crystal & symmetry & functional & unscreened Drude plasma frequency ħω_p [eV] & minimum principal-axis bare plasma energy ħω_p,min [eV] & lowest plasmon energy ħω_pl [eV] & −Re(ε)/Im(ε) at a wavelength of 633 nm & solar absorptivity of the opaque material [%] & visible light transmittance of a 10 nm film [%] \\
\hline
LaCu$_3$Si & No. 63 & r2SCAN meta-GGA & 3.67 & 3.43 & 13.57 & 0.77 & 39 & 41 \\